Calculated properties

polar orthorhombic (Pca21) Hf0.5Zr0.5O2 with Nb on 6.25% of the cation sites and N on 3.12% of the anion sites, stress-free, one quasi-random Hf15Zr15Nb2O62N2 cell, single domain, axis 1 the long one and 3 along the polarization as counted from fluorite | PBEsol (remark: not checked against measurements) | e33 piezoelectric coefficient -1.43 C m⁻² | e31 piezoelectric coefficient -1.87 C m⁻² | e32 piezoelectric coefficient -1.77 C m⁻² | e15 piezoelectric coefficient -0.33 C m⁻² | e24 piezoelectric coefficient 0.82 C m⁻²
wurtzite AlN co-doped with Zn (16.7% of cation sites) and Zr (16.7% of cation sites), single-domain (0001) epitaxial film, +3% biaxial strain, alloy modeled by one Al32Zn8Zr8N48 SQS | r2SCAN (remark: not checked against measurements) | e33 piezoelectric coefficient 2.85 C m⁻² | e31 piezoelectric coefficient -0.42 C m⁻² | e15 piezoelectric coefficient -0.10 C m⁻² | clamped-film piezoelectric coefficient e31,f -1.99 C m⁻²
ZrO2 (Pca2₁) doped with Te at 6.25% of the cation sublattice, cell and ions relaxed to zero stress, single Zr30Te2O64 SQS cell, single-domain state, 1 along the long axis, 3 along P measured from the fluorite phase | HSE06 (remark: not checked against measurements) | e33 piezoelectric coefficient -0.99 C m⁻² | e31 piezoelectric coefficient -1.91 C m⁻² | e32 piezoelectric coefficient -1.45 C m⁻² | e15 piezoelectric coefficient -0.33 C m⁻² | e24 piezoelectric coefficient 0.63 C m⁻²
lutetium-doped wurtzite GaN (33.3% of cation sites), single-domain (0001) epitaxial film, 0% biaxial strain, alloy modeled by one Ga32Lu16N48 SQS | PBEsol (remark: not checked against measurements) | e33 piezoelectric coefficient 1.71 C m⁻² | e31 piezoelectric coefficient -0.55 C m⁻² | e15 piezoelectric coefficient -0.28 C m⁻² | clamped-film piezoelectric coefficient e31,f -1.49 C m⁻²
polar orthorhombic (Pca21) Hf0.5Zr0.5O2 with Er on 6.25% of the cation sites and compensating vacancies on 1.56% of the O sites, (111) film at -2% biaxial strain, one quasi-random Hf15Zr15Er2O63 cell, single domain, axis 1 the long one and 3 along the polarization as counted from fluorite | LDA (remark: not checked against measurements) | e33 piezoelectric coefficient -2.01 C m⁻² | e31 piezoelectric coefficient -0.53 C m⁻² | e32 piezoelectric coefficient -1.63 C m⁻² | e15 piezoelectric coefficient -0.01 C m⁻² | e24 piezoelectric coefficient 0.81 C m⁻²
polar orthorhombic (Pca21) ZrO2 with Ce on 9.38% of the cation sites, stress-free, one quasi-random Zr29Ce3O64 cell, single domain, axis 1 the long one and 3 along the polarization as counted from fluorite | r2SCAN+rVV10 (remark: not checked against measurements) | e33 piezoelectric coefficient -1.84 C m⁻² | e31 piezoelectric coefficient -1.56 C m⁻² | e32 piezoelectric coefficient -1.85 C m⁻² | e15 piezoelectric coefficient -0.19 C m⁻² | e24 piezoelectric coefficient 0.74 C m⁻²
boron-doped wurtzite GaN (8.33% of cation sites), single-domain (0001) epitaxial film, +1% biaxial strain, alloy modeled by one Ga44B4N48 SQS | LDA (remark: not checked against measurements) | e33 piezoelectric coefficient 0.83 C m⁻² | e31 piezoelectric coefficient -0.33 C m⁻² | e15 piezoelectric coefficient -0.23 C m⁻² | clamped-film piezoelectric coefficient e31,f -0.54 C m⁻²
polar orthorhombic (Pca2_1) Hf0.5Zr0.5O2, Sn on 6.25% of cation sites, uncompensated O vacancies on 3.12% of O sites, cell and ions relaxed to zero stress, single Hf15Zr15Sn2O62 SQS cell, single-domain state, 1 along the long axis, 3 along P measured from the fluorite phase | r2SCAN (remark: not checked against measurements) | e33 piezoelectric coefficient -1.14 C m⁻² | e31 piezoelectric coefficient -1.95 C m⁻² | e32 piezoelectric coefficient -1.75 C m⁻² | e15 piezoelectric coefficient -0.39 C m⁻² | e24 piezoelectric coefficient 0.62 C m⁻²
polar Pca2₁ HfO2 containing Eu on 12.5% of cation sites together with compensating O-site vacancies on 3.12% of O sites, cell and ions relaxed to zero stress, single Hf28Eu4O62 SQS cell, single-domain state, 1 along the long axis, 3 along P measured from the fluorite phase | r2SCAN (remark: not checked against measurements) | e33 piezoelectric coefficient -0.83 C m⁻² | e31 piezoelectric coefficient -0.79 C m⁻² | e32 piezoelectric coefficient -1.12 C m⁻² | e15 piezoelectric coefficient 0.05 C m⁻² | e24 piezoelectric coefficient 0.62 C m⁻²
indium-doped wurtzite AlN (33.3% of cation sites), single-domain (0001) epitaxial film, +1% biaxial strain, alloy modeled by one Al32In16N48 SQS | r2SCAN+rVV10 (remark: not checked against measurements) | e33 piezoelectric coefficient 1.48 C m⁻² | e31 piezoelectric coefficient -0.54 C m⁻² | e15 piezoelectric coefficient -0.33 C m⁻² | clamped-film piezoelectric coefficient e31,f -1.02 C m⁻²
cation-codoped polar orthorhombic Hf0.5Zr0.5O2 containing Ge (3.12% of cation sites) and Ti (3.12% of cation sites), cell and ions relaxed to zero stress, single Hf15Zr15GeTiO64 SQS cell, single-domain state, 1 along the long axis, 3 along P measured from the fluorite phase | r2SCAN (remark: not checked against measurements) | e33 piezoelectric coefficient -1.75 C m⁻² | e31 piezoelectric coefficient -2.95 C m⁻² | e32 piezoelectric coefficient -2.02 C m⁻² | e15 piezoelectric coefficient -0.54 C m⁻² | e24 piezoelectric coefficient 0.83 C m⁻²
Pca2₁ ZrO2:N (3.12% anion-site substitution, 1.56% of O sites vacant for charge compensation), (111) film, ε_biaxial = -2%, Zr32O61N2 per cell, monodomain, long axis ∥ x_1, P (vs. fluorite) along +x_3 | PBEsol (remark: not checked against measurements) | e33 piezoelectric coefficient -1.57 C m⁻² | e31 piezoelectric coefficient -0.71 C m⁻² | e32 piezoelectric coefficient -1.65 C m⁻² | e15 piezoelectric coefficient -0.08 C m⁻² | e24 piezoelectric coefficient 0.79 C m⁻²